DFT-r2SCAN predicts that the (22-45) twin boundary in WC-type TaN (remark: a lower structure may exist) has a shortest N-N distance of 2.65 Å, a shortest N-Ta distance of 2.01 Å and a shortest Ta-Ta distance of 2.71 Å.
DFT-r2SCAN gives the Σ3 (110)/(114)[1-10] asymmetric tilt grain boundary in rock-salt ZrN a shortest N-N distance of 2.81 Å, a shortest N-Zr distance of 2.12 Å and a shortest Zr-Zr distance of 3.08 Å.
DFT-r2SCAN predicts that the Σ9 (771)/(-5-57)[1-10] asymmetric tilt grain boundary in rock-salt TiN (remark: a lower structure may exist) has a shortest N-N distance of 2.72 Å, a shortest N-Ti distance of 1.89 Å and a shortest Ti-Ti distance of 2.75 Å.